DFT results

HSE06 run on β-ZnP2, zinc-site vacancy (VZn), site 4e at 0.08 0.25 0.39 (remark: further charges may be stable) finished: emission width at 300 K (hole capture at charge -2) = 0.19 eV